Ag2TaSbO6 (Fm-3m) by r²SCAN shifted to the HSE06 gap => refractive index n (λ → ∞) 2.12, high-frequency relative permittivity 4.51, refractive index at 589 nm 2.18, constringence 30, direct-transition absorption onset at α = 1 × 10⁴ cm⁻¹ 4.69 eV, calculated absorption threshold measured from the band-gap energy 1.22 eV
C6H6BBrO2 (P-1) by r²SCAN+rVV10 shifted to the HSE06 gap => refractive index n (λ → ∞) 1.77, high-frequency relative permittivity 3.14, refractive index at 589 nm 1.82, long-wavelength Δn 0.396, birefringence Δn at 589 nm 0.441, constringence 24
CsK2IrH6 (Fm-3m) by r²SCAN shifted to the HSE06 gap => refractive index n (λ → ∞) 1.84, high-frequency relative permittivity 3.39, refractive index at 589 nm 1.89, constringence 25, direct-transition absorption onset at α = 1 × 10⁴ cm⁻¹ 4.98 eV, calculated absorption threshold measured from the band-gap energy 0.25 eV
ZrPdSn (F-43m) by r²SCAN shifted to the HSE06 gap => refractive index n (λ → ∞) 4.20, high-frequency relative permittivity 17.7, refractive index at 589 nm 4.93, direct-transition absorption onset at α = 1 × 10⁴ cm⁻¹ 1.45 eV, calculated absorption threshold measured from the band-gap energy 0.79 eV, direct-transition absorption onset at α = 10 × 10⁴ cm⁻¹ 1.68 eV